formula, symmetry, functional, direct optical absorption onset E_onset at 1 μm⁻¹ [eV], calculated E_onset − Eg [eV], direct optical absorption onset E_onset at 10 μm⁻¹ [eV], coefficient of direct absorption for 589 nm light [per μm], maximum theoretical PV efficiency for a 0.5-micrometer-thick absorber (direct absorption only) [%]
RbNaPoCl6, No. 149, r2SCAN+rVV10 shifted to the HSE06 gap, 4.60, 0.01, 4.67, 0.00, 0.0
RbLiCrO4, P31c, r2SCAN shifted to the HSE06 gap, 4.50, 0.06, 4.51, 0.00, 0.0
Rb4TlBr5, I4/m, r2SCAN+rVV10 shifted to the HSE06 gap, 4.65, 0.01, 4.65, 0.00, 0.0
C6H13FO5, No. 4, r2SCAN+rVV10 shifted to the HSE06 gap, 7.32, 0.11, 8.47, 0.00, 0.0
KNpGeBr6, No. 163, r2SCAN+rVV10 shifted to the HSE06 gap, 4.62, 0.86, 5.00, 0.00, 0.0
AgPb2BrCl4, No. 12, r2SCAN+rVV10 shifted to the HSE06 gap, 4.24, 0.39, 4.53, 0.00, 0.0
KBiCu2F8, No. 97, r2SCAN shifted to the HSE06 gap, 4.99, 0.19, 5.02, 0.00, 0.0
rutile ZnF2, P42/mnm, r2SCAN shifted to the HSE06 gap, 7.21, 1.05, 8.09, 0.00, 0.0
K2MoO3(C2O4)·H2O, P21/c, r2SCAN+U+rVV10 shifted to the HSE06 gap, 4.53, 0.06, 5.08, 0.00, 0.0
C20H8Cl2N4O4, No. 14, r2SCAN+rVV10 shifted to the HSE06 gap, 3.24, 0.06, 3.32, 0.00, 2.6
Rb3AsO3S, No. 11, r2SCAN shifted to the HSE06 gap, 4.94, 0.29, 5.68, 0.00, 0.0
TlHg3F7, C2/m, r2SCAN shifted to the HSE06 gap, 3.40, 0.29, 3.74, 0.00, 1.5